1. Al3Co4Mo (P4/mmm, No. 123): vdW-DF-cx net magnetic moment 0.38 μB per atom
2. AuCuGa4La6 (I4/mmm, No. 139): HSE06 bulk modulus 55 GPa